{"compound": "aqueous cleavage of the Si-C bond of Si(OH)3-CH2SiH3 (a cluster model of SiC or SiCO) by HF with H3O⁺", "system": "3 further explicit waters, etchant at 1 mol/L, its parts already together, dissociative path", "method": "ωB97M-V/SMD//B3LYP-D4", "remark": "this method missed its lab check; the change with temperature is unreliable", "Gibbs energy barrier at 80 °C (largest rise from the reactants or any minimum reached first) [kJ/mol]": 160.6, "log10 of the Eyring rate per bond in s⁻¹ (80 °C, 1 mol/L of preassociated etchant)": -10.9}
{"compound": "aqueous-phase Si–Cl scission of Si(OH)3-Cl by HF", "system": "3 further explicit waters, etchant at 1 mol/L, direct path with no adduct", "method": "ωB97M-V/SMD//B3LYP-D4", "remark": "this method missed its lab check; the change with temperature is unreliable", "Gibbs energy barrier at 80 °C (largest rise from the reactants or any minimum reached first) [kJ/mol]": 55.7, "log10 of the Eyring rate per bond in s⁻¹ (80 °C, 1 mol/L of etchant)": 4.6}
{"compound": "HBr-mediated Ge–Te bond scission in the GeTe model cluster GeH2(OH)-TeGeH3 in water", "system": "3 further explicit waters, etchant at 1 mol/L, its parts already together, direct path with no adduct", "method": "ωB97M-V/SMD//B3LYP-D4", "remark": "this method missed its lab check; the change with temperature is unreliable; the vibrations don't confirm a saddle", "Gibbs energy barrier at 80 °C (largest rise from the reactants or any minimum reached first) [kJ/mol]": 72.3, "log10 of the Eyring rate per bond in s⁻¹ (80 °C, 1 mol/L of preassociated etchant)": 2.2}
{"compound": "the aqueous oxidation of the Si-Si bond of Si(GeH3)2(OH)-SiH3 (a cluster model of SiGe) by HO2⁻", "system": "3 further explicit waters, etchant at 1 mol/L, multistep oxidation", "method": "ωB97M-V/SMD//B3LYP-D4", "remark": "this method missed its lab check; the change with temperature is unreliable", "Gibbs energy barrier at 80 °C (largest rise from the reactants or any minimum reached first) [kJ/mol]": 45.7, "log10 of the Eyring rate per bond in s⁻¹ (80 °C, 1 mol/L of etchant)": 6.1}
{"compound": "the aqueous cleavage of the Si-N bond of Si(CH3)2(NH2)-NHSiH3 (a cluster model of SiCN) by HF with H3O⁺", "system": "3 further explicit waters, etchant at 1 mol/L, its parts already together, associative path", "method": "ωB97M-V/SMD//B3LYP-D4", "remark": "this method missed its lab check; the change with temperature is unreliable; ωB97M-V's Si-N barriers are far below those from measured etch rates", "Gibbs energy barrier at 80 °C (largest rise from the reactants or any minimum reached first) [kJ/mol]": 29.1, "log10 of the Eyring rate per bond in s⁻¹ (80 °C, 1 mol/L of preassociated etchant)": 8.6}
{"compound": "aqueous scission of the silicon–nitrogen bond in Si(OH)3-NHCH3 (a molecular model for SiCN) by HF in the presence of H3O⁺", "system": "3 further explicit waters, etchant at 1 mol/L, its parts already together, associative path", "method": "ωB97M-V/SMD//B3LYP-D4", "remark": "this method missed its lab check; the change with temperature is unreliable; ωB97M-V's Si-N barriers are far below those from measured etch rates", "Gibbs energy barrier at 80 °C (largest rise from the reactants or any minimum reached first) [kJ/mol]": 35.8, "log10 of the Eyring rate per bond in s⁻¹ (80 °C, 1 mol/L of preassociated etchant)": 7.6}
{"compound": "the aqueous cleavage of the Sn-O bond of Sn(CH3)(OH)2-OSn(OH)2CH3 (a cluster model of a tin-oxo resist) by HF", "system": "3 further explicit waters, etchant at 1 mol/L, a path on which the metal first binds the new group", "method": "ωB97M-V/SMD//B3LYP-D4", "remark": "this method missed its lab check; the change with temperature is unreliable; the metal has fewer neighbors than in many solids, so may react far more easily than its film; the metal may hold too few waters; ωB97M-V's barriers on metals are below measured ones; forms with a further bridge, which can be much lower, were left out", "Gibbs energy barrier at 80 °C (largest rise from the reactants or any minimum reached first) [kJ/mol]": 49.0, "log10 of the Eyring rate per bond in s⁻¹ (80 °C, 1 mol/L of etchant)": 5.6}
{"compound": "the aqueous cleavage of the Si-O bond of Si(OH)2F-OSiH3 (a cluster model of SiO2) by OH⁻ with N(CH3)4⁺", "system": "3 further explicit waters, etchant at 1 mol/L, its parts already together, associative path", "method": "ωB97M-V/SMD//B3LYP-D4", "remark": "this method missed its lab check; the change with temperature is unreliable", "Gibbs energy barrier at 80 °C (largest rise from the reactants or any minimum reached first) [kJ/mol]": 54.5, "log10 of the Eyring rate per bond in s⁻¹ (80 °C, 1 mol/L of preassociated etchant)": 4.8}
{"compound": "H3PO4-mediated Ga–Sb bond scission in the GaSb model cluster GaCl2(H2O)-SbH2 in water", "system": "3 further explicit waters, etchant at 1 mol/L, direct path with no adduct", "method": "ωB97M-V/SMD//B3LYP-D4", "remark": "this method missed its lab check; the change with temperature is unreliable; a lower path may exist; the metal has fewer neighbors than in many solids, so may react far more easily than its film; the metal may hold too few waters; ωB97M-V's barriers on metals are below measured ones", "Gibbs energy barrier at 80 °C (largest rise from the reactants or any minimum reached first, even off the path) [kJ/mol]": 121.3, "log10 of the Eyring rate per bond in s⁻¹ (80 °C, 1 mol/L of etchant)": -5.1, "Gibbs energy barrier at 160 °C (largest rise from the reactants or any minimum reached first, even off the path) [kJ/mol]": 136.8, "log10 of the Eyring rate per bond in s⁻¹ (160 °C, 1 mol/L of etchant)": -3.5}
{"compound": "the aqueous cleavage of the Si-Si bond of Si(OSiH3)(SiH3)2-SiH3 (a cluster model of silicon under its native oxide) by water", "system": "3 further explicit waters, in pure water, associative path", "method": "ωB97M-V/SMD//B3LYP-D4", "remark": "this method missed its lab check; the change with temperature is unreliable; a lower path may exist", "Gibbs energy barrier at 80 °C (largest rise from the reactants or any minimum reached first) [kJ/mol]": 116.7, "log10 of the Eyring rate per bond in s⁻¹ (80 °C, in pure water)": -4.4, "Gibbs energy barrier at 160 °C (largest rise from the reactants or any minimum reached first) [kJ/mol]": 130.5, "log10 of the Eyring rate per bond in s⁻¹ (160 °C, in pure water)": -2.8}
{"compound": "aqueous cleavage of the Sn-O bond of Sn(OH)3-OSi(OH)3 (a cluster model of a silicate of Sn) by water", "system": "3 further explicit waters, in pure water, hydrolysis", "method": "ωB97M-V/SMD//B3LYP-D4", "remark": "this method missed its lab check; the change with temperature is unreliable; rough, as its top isn't a saddle; the metal has fewer neighbors than in many solids, so may react far more easily than its film; the metal may hold too few waters; ωB97M-V's barriers on metals are below measured ones; forms with a further bridge, which can be much lower, were left out", "Gibbs energy barrier at 80 °C (largest rise from the reactants or any minimum reached first) [kJ/mol]": 47.3, "log10 of the Eyring rate per bond in s⁻¹ (80 °C, in pure water)": 5.9, "Gibbs energy barrier at 160 °C (largest rise from the reactants or any minimum reached first) [kJ/mol]": 49.7, "log10 of the Eyring rate per bond in s⁻¹ (160 °C, in pure water)": 7.0}
{"compound": "reaction of the HF2⁻ anion with GeHF2–SiH3 (model compound for SiGe) that cleaves the Ge–Si linkage in water", "system": "3 further explicit waters, etchant at 1 mol/L, associative path", "method": "ωB97M-V/SMD//B3LYP-D4", "remark": "this method missed its lab check; the change with temperature is unreliable; B3LYP-D4 and ωB97M-V disagree, so the saddle may be misplaced; ωB97M-V's barriers for Ge and SiGe are far above those from measured etch rates", "Gibbs energy barrier at 80 °C (largest rise from the reactants or any minimum reached first) [kJ/mol]": 158.9, "log10 of the Eyring rate per bond in s⁻¹ (80 °C, 1 mol/L of etchant)": -10.6}
{"compound": "H3PO4-assisted aqueous Si–N bond hydrolysis at Si(NH2)2-NH in the cyclic silicon nitride cluster model Si(NH2)2NH(SiH2NH)2", "system": "3 further explicit waters, etchant at 1 mol/L, associative path", "method": "ωB97M-V/SMD//B3LYP-D4", "remark": "this method missed its lab check; the change with temperature is unreliable; another path, with a much lower barrier, may be taken instead; ωB97M-V's Si-N barriers are far below those from measured etch rates", "Gibbs energy barrier at 80 °C (largest rise from the reactants or any minimum reached first) [kJ/mol]": 44.5, "log10 of the Eyring rate per bond in s⁻¹ (80 °C, 1 mol/L of etchant)": 6.3, "Gibbs energy barrier at 160 °C (largest rise from the reactants or any minimum reached first) [kJ/mol]": 55.6, "log10 of the Eyring rate per bond in s⁻¹ (160 °C, 1 mol/L of etchant)": 6.2}
{"compound": "aqueous oxidation of the Si-H bond of Si(SiH3)3-H (a cluster model of silicon) by H2O2 with F⁻", "system": "3 further explicit waters, etchant at 1 mol/L, its parts already together, multistep oxidation", "method": "ωB97M-V/SMD//B3LYP-D4", "remark": "this method missed its lab check; the change with temperature is unreliable", "Gibbs energy barrier at 80 °C (largest rise from the reactants or any minimum reached first) [kJ/mol]": 135.9, "log10 of the Eyring rate per bond in s⁻¹ (80 °C, 1 mol/L of preassociated etchant)": -7.2}
{"compound": "H3O⁺-assisted Si–O bond cleavage by HF in the low-k organosilicate cluster model Si(CH3)2(OH)-OSiH3 in aqueous solution", "system": "3 further explicit waters, etchant at 1 mol/L, its parts already together, direct path with no adduct", "method": "ωB97M-V/SMD//B3LYP-D4", "remark": "this method missed its lab check; the change with temperature is unreliable", "Gibbs energy barrier at 80 °C (largest rise from the reactants or any minimum reached first) [kJ/mol]": 90.8, "log10 of the Eyring rate per bond in s⁻¹ (80 °C, 1 mol/L of preassociated etchant)": -0.6}
{"compound": "aqueous cleavage of the Si-Si bond of Si(OSiH3)(SiH3)(OH)-SiH3 (a cluster model of silicon with oxygen) by HF", "system": "3 further explicit waters, etchant at 1 mol/L, associative path", "method": "ωB97M-V/SMD//B3LYP-D4", "remark": "this method missed its lab check; the change with temperature is unreliable", "Gibbs energy barrier at 80 °C (largest rise from the reactants or any minimum reached first) [kJ/mol]": 83.0, "log10 of the Eyring rate per bond in s⁻¹ (80 °C, 1 mol/L of etchant)": 0.6}